When L12 AlFe3 is calculated with r²SCAN+rVV10, the density of states within about 0.2 eV of the Fermi level is 0.352 states/eV per atom, the mean Fermi velocity is 3.712 10⁵ m/s, the spin polarisation near the Fermi level is -49.20 % and the largest spin moment on one atom is 2.500 μB. Experiment gives AlFe3 (bcc, CsCl superlattice) an ordered moment of 2.14 μB (for Fe, Fe II site). We ran DFT (PBE) on CuNi2Sn [No. 40] and found that its density of states within about 0.2 eV of the Fermi level is 0.615 states/eV per atom.